[HSE06] cubic diamond (carbon), substitutional rhodium dopant (Rh_{C}): d_min(Rh–C), q = +1 = 1.81 angstrom, Δr(Rh) from the lattice site, q = +1 = 0.02 angstrom, d_min(Rh–C), q = 0 = 1.81 angstrom, Δr(Rh) from the lattice site, q = 0 = 0.11 angstrom, d_min(Rh–C), q = -1 = 1.81 angstrom, Δr(Rh) from the lattice site, q = -1 = 0.25 angstrom